detailed balance with unit sticking on r²SCAN+rVV10//rev-vdW-DF2 gives CH3NH2 adsorbed on Si-terminated CoSi2(111) (remark: the same calculation in rev-vdW-DF2 missed its lab check on binding energies) a log10 k_des (s⁻¹) at 200 °C of 2.9, a log10 k_des (s⁻¹) at 300 °C of 5.2 and a log10 k_des (s⁻¹) at 400 °C of 6.8.
LAK on r²SCAN geometries predicts that an O atom (bonded to 2 Ga and 1 Zn; 2.84 Å from the defect) at an O vacancy holding one H (charge +1; as H on metal; the missing O was bonded to 3 In and 1 Ga; nearest metals Ga at 1.9 Å, In at 2.3 Å, In at 2.4 Å, In at 2.5 Å and In at 3.0 Å) in underdense amorphous InGaZnO4 of density 5.53 g/cm³ (remark: such values missed their lab check; a learned potential made the glass) has a C_Q (e²qQ/h) of ¹⁷O of 4.41 MHz.
PBEsol ΔSCF on r²SCAN geometries predicts that the Si-C pair (Si(Al)–C(N)) in aluminum nitride (AlN) (charge 0, atom: Si with 1 C at 1.78 Å and 3 N at 1.81 Å, part of the defect) (remark: such values missed their lab check; the frozen core may make Si's shifts 10 to 20% too large) has a ΔEB(Si 2p) relative to Si_Al (q = +1) of -1.30 eV.
r²SCAN+rVV10 gives Rh(111) with a quarter monolayer of Cl (remark: the slab's magnetism may be an artefact; the added element's arrangement is assumed) an E_vac − EF of 5.2 eV.
r²SCAN+rVV10 predicts that wurtzite MgO with 5 Be for Mg in 16 formula units (relaxed to zero stress, lowest-energy configuration sampled) (remark: not checked against measurements; the rock-salt cell is probably only metastable; the wurtzite cell's phonons weren't tested) has an energy relative to the rock-salt phase of -45.2 meV per formula unit.
scalar-relativistic LDA gives a neutral H atom interacting with a neutral C atom in vacuum (CM-frame energies, classical scattering off the repulsive wall of the lowest electronic state found) (remark: not checked against measurements) a momentum transfer cross-section σmt at a collision energy of 100 eV of 0.372 Å², a momentum transfer cross-section σmt at a collision energy of 300 eV of 0.128 Å² and a momentum transfer cross-section σmt at a collision energy of 1000 eV of 0.0279 Å².
HISS gives interstitial H near the interface of amorphous Al2O3 on amorphous InGaZn4O7 (1.7 Å into the amorphous InGaZn4O7 from interface 2, bonded to 1 O at charge +1, bonded to 2 Zn at charge -1) (remark: one site in one model; a metastable level in HSE06; the same calculation in HSE06 missed its lab check) a trap energy ET − EV for the 0/-1 transition, with respect to the a-InGaZn4O7 valence band of 2.02 eV.
r²SCAN gives Si at the Cu(111)/TiN(111) coincidence interface with Ti-terminated TiN (A = 0.66 nm² per solute, coincidence lattice of 4:3 surface meshes, azimuthal rotation 30°, TiN strained by -2.4% and -2.4%) (remark: not checked against measurements; an idealized interface, with no sites tried inside the TiN; the conductor would break within itself first) a surface segregation energy, substitutional solute in bulk Cu to the TiN fracture surface, negative if bound of -0.02 eV.